DFT results

We ran DFT (r2SCAN) on N on O's site in amorphous InGaZnO4 (cooled at 270 K/ps) (charge +1, as N bonded to an O, with O bonded to Zn at 2.00 Å, In at 2.24 Å, In at 2.50 Å, and N bonded to Ga at 1.93 Å, Ga at 1.97 Å, In at 2.21 Å, Zn at 2.44 Å) (remark: a learned potential made the glass) and found that its d_O-N is 1.529 Å, its highest local vibrational mode frequency of the defect (harmonic, frozen host) is 782 1/cm, its atoms-in-molecules (AIM) charge on that oxygen atom is -0.90 e and its atoms-in-molecules (AIM) charge on that nitrogen atom is -0.95 e.